{"compound": "AgHg₂O₂(NO₃)", "space_group": "#62", "method": "r²SCAN+D4", "theoretical band gap [eV]": 0.88}
{"compound": "ordered Mg₀.₅Hg₀.₅S", "space_group": "#122", "method": "HSE06", "theoretical band gap [eV]": 2.30}
{"compound": "Hg₁₁Cd₁₂FeO₂₄", "space_group": "#12", "method": "HSE06", "theoretical band gap [eV]": 1.90}
{"compound": "Ti₁₆Si₃₂N", "space_group": "#25", "system": "spin polarisation off", "method": "r2SCAN", "theoretical band gap [eV]": 0.00}
{"compound": "defect chalcopyrite Hg₂SnSe₄", "method": "HSE06", "theoretical band gap [eV]": 1.09}
{"compound": "Lu₂MoO₆", "space_group": "#15", "method": "an optimally tuned hybrid with spin-orbit coupling", "theoretical band gap [eV]": 3.95}
{"compound": "TaI2Cl2", "space_group": "Immm", "method": "HSE06", "theoretical band gap [eV]": 2.00}
{"compound": "Mg2In2Se5", "space_group": "P-3m1", "method": "HSE06+D3", "theoretical band gap [eV]": 1.60}